ωB97M-V//ωB97X-D3(BJ) predicts that the gas-phase dissociation SnMe2Et → SnMe2 + C2H5 (remark: not checked against measurements) has a bond dissociation energy at 0 K of 1.47 eV.

DFT (r2SCAN) predicts that an O atom (bonded to 1 In and 3 Zn at 1.87 to 2.18 Å) in amorphous In-Ga-Zn-O (In:Ga:Zn = 1:1:2) (melt-quench model no. 1, without defects) (remark: such values missed their lab check; a learned potential made the glass) has a nuclear quadrupole coupling constant C_Q of ¹⁷O of -3.15 MHz and an electric-field-gradient (EFG) asymmetry η of 0.11.

PBEsol on HSE06 geometries gives a Sn-vacancy complex (VSi–SnSi) in diamond cubic elemental silicon (charge +1, spin 1/2, about C2h symmetry, nucleus: Si with 4 Si at 2.35 to 2.36 Å, 3.89 Å from the atom with the most spin, mean of 4 alike) (remark: sensitive to the k-mesh) a site spin magnetisation (Voronoi-cell integration) of 0.018 electrons.

DD-PBE0 on r2SCAN+rVV10 geometries predicts that a periodic stack of TiO₂ and ZrO₂ (110) layers sharing one rutile lattice (alternating 3 and 1 cation layers, zero stress, space group Pm) (remark: not checked against measurements; the rutile cell can't hold a distortion that may lower it; functionals give different space groups) has a calculated band gap of 3.56 eV.